crystal	case	functional	remark	result
clean (110) facet of W	reaction HfCl4 → HfCl3* + Cl* at a full inhibitor layer of butanethiol (bound by BuSH → C4H9* + S* + ½ H2; 2.7 per nm²), less one molecule per cell,, at a gas pressure of 10 Pa, in a 1.48 nm² simulation cell	transition-state theory on rev-vdW-DF2//r²SCAN+rVV10	not checked against measurements; an unconfirmed saddle; with estimated vibrations	log10 of the reverse rate constant in s⁻¹ at 250 °C 9.8; log10 of the reaction probability per surface collision at 250 °C 0.0
pristine (100) surface of TiN	reaction [C2H3O2]* + Zr(NMe2)4 → NMe2* + [C2H3O2]Zr(NMe2)3* (Zr(NMe2)4 = tetrakis(dimethylamido)zirconium) at a full inhibitor layer of acetic acid (bound by AcOH → C2H3O2* + ½ H2; 5.6 per nm²), at a gas pressure of 10 Pa, in a 1.78 nm² simulation cell	transition-state theory on rev-vdW-DF2//r²SCAN+rVV10	not checked against measurements; a higher saddle may lie on the way; an unconfirmed saddle; with estimated vibrations	log10 of the reverse rate constant in s⁻¹ at 250 °C 0.8